Crystal, Space group, Case, Method, Remark, Result
Mg2Cd3Se2Te3, No. 44, "(100) surface plane, 6.7 Å film", hybrid DFT (HSE06), "doubtful: the cells may differ in a second way, such as a distortion that only some of them made, so their differences needn't come from the stated change", γ_surf 0.32 J m-2
Sn2Ge2STe3, No. 6, "neutral Ge antisite on the Sn site (GeSn) (2-fold site), 32-atom cell, from the pure elements", hybrid DFT (HSE06), doubtful: it includes the strain energy of another functional's geometry, E_f 0.58 eV